First-principles data

Ga₃InSb₃As [P3m1] by HSE06 → calculated VBM–CBM gap 0.00 eV
BiLuO₄ [C2/c], on the lattice of ScBiO4 by M06-SX → calculated VBM–CBM gap 2.91 eV
MnPdLaGe₂ [I-4m2], +2% biaxial strain in the (110) plane by r²SCAN → calculated VBM–CBM gap 0.00 eV
Mo₃S₄Se₂ [P3m1], on the lattice of Zr3S4Se2 by HSE06 → calculated VBM–CBM gap 0.00 eV
SnCuRh₂ [Fm-3m], on the lattice of Rh2CuGe by rMS-RPBEl → calculated VBM–CBM gap 0.00 eV
CdZn₃Be₂Te₆ [P1] by HSE06 → calculated VBM–CBM gap 2.63 eV
CuAu₃ [Cmmm] by r²SCAN → calculated VBM–CBM gap 0.00 eV; vs expt.: CuAu3 (ordered L1_2, Pm-3m): band gap = 0 eV (metallic, no gap)
MgZn3Se4 [P-43m] by r²SCAN → calculated VBM–CBM gap 2.13 eV